r2SCAN on r2SCAN+rVV10 geometries gives one Kr atom in amorphous LaAlO3 (at one cell's bottleneck, in a ring of 2 Al, 2 La and 4 O atoms, centred 2.11 Å from the nearest atom of the undisturbed glass, closest contact Kr to O 2.54 Å) (remark: not checked against measurements; a learned potential made the glass; bonds of the glass change; a lower path may be missing; the energy may include a settling of the glass) a bottleneck energy of the easiest diffusion path through the glass, relative to the most stable site of 2.97 eV.
rev-vdW-DF2 on r2SCAN+rVV10 geometries predicts that one He atom in amorphous TiSi2O6 (remark: not checked against measurements; a learned potential made the glass; in some cells counted from a lower form of the glass) has a migration barrier from the lowest-energy site to the highest saddle point on the most favorable path through the glass, median across 5 simulation cells of 0.37 eV.